Simulation summary

At the r²SCAN level, a-In-Ga-Zn-O (In:Ga:Zn = 1:3:6) containing an H_i defect (charge -1, as a hydroxyl whose O is bonded to Ga at 1.89 Å, Zn at 1.99 Å, Zn at 2.12 Å, with the next O 1.87 Å from H) (remark: a learned potential made the glass; this method's wavenumbers just missed their lab check) shows a harmonic O–H bond-stretching wavenumber of 3412 cm⁻¹, a d(O–H) of 0.981 Å and a QB(H) of 0.61 e.
At the r²SCAN level, interstitial H in amorphous Ga-Zn-O with an Ga/Zn atomic ratio of 1/1 (charge -1, as a hydroxyl whose O is bonded to Ga at 1.86 Å, Zn at 2.16 Å, Zn at 2.20 Å, with the next O 1.48 Å from H) (remark: a learned potential made the glass; this method's wavenumbers just missed their lab check) shows a harmonic O–H bond-stretching wavenumber of 2208 cm⁻¹, a d(O–H) of 1.046 Å and a QB(H) of 0.63 e.
At the r²SCAN level, a-In-Ga-Zn-O (In:Ga:Zn = 2:1:2) containing an H_i defect (charge +1, as a hydroxyl whose O is bonded to Zn at 1.97 Å, In at 2.25 Å, with the next O 1.79 Å from H) (remark: a learned potential made the glass; this method's wavenumbers just missed their lab check) shows a harmonic O–H bond-stretching wavenumber of 3350 cm⁻¹, a d(O–H) of 0.983 Å and a QB(H) of 0.59 e.
At the r²SCAN level, interstitial H in a-InGaZnO4 at a reduced density of 5.53 g/cm³ (charge -1, as a hydroxyl whose O is bonded to Zn at 1.99 Å, Zn at 2.05 Å, In at 2.50 Å, with the next O 1.8 Å from H) (remark: a learned potential made the glass; this method's wavenumbers just missed their lab check) shows a harmonic O–H bond-stretching wavenumber of 3530 cm⁻¹, a d(O–H) of 0.974 Å and a QB(H) of 0.59 e.